Computed values

r2SCAN meta-GGA gives an O atom (bonded to 1 Ga and 2 Zn; 2.77 Å from the defect) at an O vacancy holding two H (charge 0; as two H on metals; the missing O was bonded to 3 In and 1 Zn; nearest metals Zn at 1.9 Å, In at 2.2 Å, In at 2.2 Å, In at 2.3 Å and Ga at 3.1 Å) in a-InGaZnO4 model prepared by cooling at 3 K/ps (remark: not checked against measurements; a learned potential made the glass; with the core hole its sign may differ) an O 1s binding energy shift in the initial-state approximation, relative to the O mean in the pristine film of -0.32 eV and a ΔEB(O 1s, initial state) with respect to the same site in the defect-free cell of -0.02 eV.